DFT results

ordered Ba0.5Sr0.5NbO3 (P4/mmm) | r²SCAN | CIE L* 60 | CIE a* 58 | yellowness (b*) 57 | lowest principal plasma energy 4.65 eV | negative of the ratio of the real to the imaginary part of the permittivity at 633 nm 4.41 | average interband ε2 from 800 to 2500 nm 0.4